DFT results

AgAlI4 in P-42c was studied in r2SCAN+rVV10, where its energy of formation equals -0.6 eV per atom. Within r2SCAN+rVV10, the (021) surface of Pt2BP7F24 in Pm is found to have a surface energy of 0.1 J/m². Mo1 O40 Ta7 Te1 V7 in Cm was studied in r2SCANh, where its calculated band gap equals 3.2 eV. Mg3 O16 Ru1 W4 in P-1 was studied in r2SCAN+U, where its shear modulus equals 73 GPa and its Young's modulus equals 191 GPa.